Formula & Space group & Theory & Remark & ΔH$_f$ [eV atom⁻¹] \\
\hline
monoclinic ordered GeS$_{0.5}$TeSe$_{0.5}$ & Cm & r2SCAN+D3(BJ) & - & -0.15 \\
hexagonal KZnAs & P-6m2 & r²SCAN & - & -0.60 \\
orthorhombic Ti$_3$NbN$_2$ & Imm2 & revTPSS & doubtful: it includes the strain energy of another functional's geometry & -1.24 \\
monoclinic Sc$_3$TlIn$_2$Te$_6$ & C2/m & WC & doubtful: it includes the strain energy of another functional's geometry & -0.85 \\
Ag2PtCuAl2 & C2 & r²SCAN & - & -0.31 \\
tetragonal MgPdZn$_2$ & I4/mmm & PET-MAD-S 1.6 (machine-learned potential) & - & -0.43 \\
hexagonal LaNiGa & P-6m2 & MACE-MPA-0 (machine-learned potential) & - & -0.54 \\
cubic NbRhGe & F-43m & MS0 & - & -0.70 \\
trigonal CaAg$_2$Se$_2$ & P-3m1 & PET-OMAD-S+D3(BJ) (machine-learned potential) & - & -0.83 \\
CaPd2AgZn2 & P-3m1 & r²SCAN & - & -0.45 \\
CaInP & P3m1 & r²SCAN & - & -0.81 \\
cubic TiOsCoGa & F-43m & r²SCAN & - & -0.48 \\
tetragonal ordered Cd$_{0.5}$Zn$_{0.5}$Se & I-42d & HSE06 & - & -0.82 \\
hexagonal Mg$_5$In & P-62m & HSE06 & doubtful: it includes the strain energy of another functional's geometry & -0.05 \\
tetragonal BaPtSn$_2$Si & I4mm & GGA-PBEsol & - & -0.71 \\
trigonal Ru$_3$As$_2$ & P-3m1 & RPA@r2SCAN & - & -0.10 \\